1. MgSc2Ir (P4/mmm): PBEsol min. optical phonon freq. at Γ (imag. as negative) 119.6 cm^-1
2. Ga9NAs8 (P31m), neutral H interstitial, 36-atom cell: r2SCAN+D4 (remark: doubtful: the moment doesn't fit the electron count, so bands are partly filled on this k-mesh) total magnetic moment per cell 0.875 μ_B, largest atomic spin magnetic moment 0.116 μ_B
3. Ta4Nb2C3 (P31m), neutral Nb vacancy, 27-atom cell, from the pure elements: r2SCAN ΔEf 5.04 eV
4. monoclinic Nb2Rh2AsP (P2_1/m): PBEsol ΔEf -0.83 eV/atom
5. orthorhombic BaYNO (Pca2_1), (100) surface, film thickness 7.1 Å: HISS VBM depth below vacuum 3.28 eV
6. orthorhombic MgP2 (Cmce): HSE06 calculated largest spacing between adjacent energy levels near the Fermi level 1.345 eV, calculated highest occupied to lowest unoccupied eigenvalue gap 1.345 eV
7. tetragonal TiAuIn2 (P4/mmm), neutral vacant titanium site (VTi), supercell of 32 atoms: r2SCAN mean radial displacement of the defect's first coordination shell (positive outward) -0.036 angstrom, largest displacement magnitude among host-lattice atoms 0.117 angstrom
8. Ti4AuZn (P4/mmm), (110) surface, 6.4 Å film: BLYP WF 3.12 eV
9. orthorhombic Ti4Cu5Ag (Cmmm): HISS (remark: doubtful: the cell and its end members may not have kept one structure) ΔH_mix relative to Ti2Cu3 (I4/mmm) and Ti2Ag3 (I4/mmm) 37.78 meV atom⁻¹
10. monoclinic In2Ga4SeS5 (Cm): PET-MAD-S 1.6+D3(BJ) (machine-learned potential) cell volume per atom 23.6 Å^3/atom
11. Ta4W2Mo3 (P-3m1), Cr substituting for Mo (8-fold site), 1 in 12: vdW-DF3-opt1 density of states N(E) averaged over approximately EF ± 0.4 eV 0.607 states/eV per atom
12. thortveitite-type Sc2Si2O7, bismuth replacing silicon (BiSi), on 1 of 8 sublattice sites: DD-PBE0 calculated highest occupied to lowest unoccupied eigenvalue gap 3.006 eV, total magnetic moment per cell 1 μ_B, largest atomic spin magnetic moment 0.362 μ_B
13. orthorhombic Y3RuO7 (C222_1), zirconium replacing yttrium (ZrY) (6-fold site), on 1 of 12 sublattice sites: PBEsol (remark: not the ground state) calculated highest occupied to lowest unoccupied eigenvalue gap 0.000 eV
14. hexagonal SrPt2Zn3 (P6/mmm), neutral interstitial strontium (Sr_i), supercell of 36 atoms: HSE06 density of states N(E) averaged over approximately EF ± 0.4 eV 0.334 states/eV per atom
15. monoclinic Hf2TiS4Se2 (C2/m), 2D slab, 1L: optPBE-vdW calculated Eg^dir 0.336 eV
16. LaPO4 (P6222), Sn substituting for P, 1 in 6: LDA total magnetic moment per cell 0.976 μ_B, largest atomic spin magnetic moment 0.103 μ_B